Crystal	Symmetry	Theory	Result
Ag2Ca2SbAs	Pmm2	MACE-MPA-0 (machine-learned potential)	ΔHf -0.7 eV atom⁻¹
orthorhombic MgZn2O3	Imm2	RPBE	hole effective mass (harmonic mean over directions) 0.731 mₑ